## TiNi3Zn2 [P-3m1, trigonal]
DFT-r2SCAN results
field gradient Vzz (Ti): 0.12 ×10²¹ V/m²
field gradient's asymmetry (Ti): 0.00
quadrupole coupling size (Ti): 0.737 MHz
highest NQR line (Ti): 0.158 MHz